| Crystal | Space group | Case | measured | Functional | Remark | Result |
|---|---|---|---|---|---|---|
| In5As4Sb | R3m | - | - | DFT (PBEsol) | - | bulk modulus B_0 52 GPa |
| CsKLi4AsP | Pmm2 | - | - | DFT-LDA | - | mean atomic volume 22.8 Å³/atom |
| PdCu7 | Fm-3m | - | - | DFT (PBEsol) | - | bulk modulus B_0 173 GPa |
| Al7P4Sb3 | R3 | - | - | r2SCAN+SOC | - | mean atomic volume 23.9 Å³/atom |
| Zr2TiSnS6Se2 | Cm | - | - | PET-OMAD-S (machine-learned potential) | doubtful: it includes the strain energy of another functional's geometry | ZrTiS3Se–ZrSnS3Se mixing energy (P3m1 endmembers as reference) 19.98 meV/atom |
| GaB2P2Sb | P3m1 | - | - | DFT (PBEsol) | - | lowest ω_opt(Γ) (< 0 if imaginary) 83.38 cm-1; average lattice thermal conductivity at 300 K 61.20 W/m-K; lattice thermal conductivity perpendicular to the c axis at 300 K 66.89 W/m-K; κ_L,c(300 K) 49.84 W/m-K; mean κ_lat of the monoisotopic crystal at T = 300 K 67.76 W/m-K |
| MgCd5S6 | Cm | biaxial ε_∥ = -2.4%, (010) plane | - | r2SCAN meta-GGA | - | elastic strain energy 7.796 meV/atom; half-trace of the in-plane stress tensor (compression negative) -2.061 GPa |
| Al2Te2BrI | Cm | - | - | HSE06+D3 | - | mean atomic volume 36.6 Å³/atom |
| SrO2 | Cmcm | - | - | HSE06 hybrid DFT | - | lowest ω_opt(Γ) (< 0 if imaginary) 100.7 cm-1 |
| Sr2Bi2O7 | Imma | - | - | HISS | - | calculated minimum vertical band gap 2.740 eV |
| BaCaGa | P4/nmm | - | - | r2SCAN+SOC | - | formation energy per atom -0.34 eV atom⁻¹ |
| HfAlSe | P4/nmm | - | - | DFT (PBEsol) | without LO-TO splitting | maximum zone-center phonon frequency (no LO-TO splitting) 404 cm-1 |
| BaSr3CaO5 | Cm | - | - | HSE06 hybrid DFT | - | bulk modulus B_0 90 GPa |
| scheelite-type CaMoO4 | I4_1/a | biaxial ε_∥ = +1%, (001) plane | unstrained CaMoO4 (powellite, I41/a): size of the birefringence = 0.011 (at 589 nm); unstrained CaMoO4 (powellite, tetragonal, I41/a): refractive index = 1.974 (at 589 nm) | DFT (PBEsol) | - | lowest ω_opt(Γ) (< 0 if imaginary) 109.3 cm-1; direction-averaged optical dielectric constant 4.045; n_avg (long-wavelength limit, mean over directions) 2.011; extraordinary minus ordinary refractive index 0.008 |
| Al4N2PSb | Pm | +1% [001] uniaxial strain | - | SevenNet-0 (machine-learned potential) | - | mean atomic volume 16.5 Å³/atom |
| YRh3Ga2 | P6/mmm | - | - | DFT (PBEsol) | - | bulk modulus B_0 166 GPa |